Computed values

1. tetragonal FeIn3 (P42/mnm), lattice fixed to that of RuIn3: r2SCAN mean distance to the nearest neighbour 2.700 Å, mean distance from the Fe site to its 9 nearest neighbours 2.732 Å
2. delafossite CuInO2 (R-3m), +1.2% shear strain between [11-20] and [1-100]: HSE06 mean distance to the nearest neighbour 1.922 Å, shortest distance from O to its first shell of neighbours 1.838 Å, longest distance from O to its first shell of neighbours 1.838 Å